Calculated properties

compound	case	method	remark	areal density of contacts from the film's O to the electrode's Cr [per nm²]	shortest length of contacts from the film's O to the electrode's Cr [Å]	mean length of contacts from the film's O to the electrode's Cr [Å]	areal density of contacts from the film's Ti to the electrode's Cr [per nm²]	shortest length of contacts from the film's Ti to the electrode's Cr [Å]	mean length of contacts from the film's Ti to the electrode's Cr [Å]
polar tetragonal (P4mm) BaTiO3(001) slab between the (001) faces of two short-circuited chromium electrodes	16 cation planes thick, ending in TiO2 below and BaO above, bcc Cr strained to fit the film, single domain, polarized away from the top interface, reached by spontaneous reversal from the opposite polarity, at the interface that the polarization points toward	r2SCAN+rVV10	not checked against measurements	12.7	1.88	1.88	31.8	2.68	2.77